Computed values

Crystal; Space group; Case; Functional; Remark; Formation energy from the elements [eV atom⁻¹]
ZnAuPtPd; P4/mmm; m/n superlattice, m = 1, n = 1; r2SCAN+rVV10; doubtful: it includes the strain energy of another functional's geometry; -0.31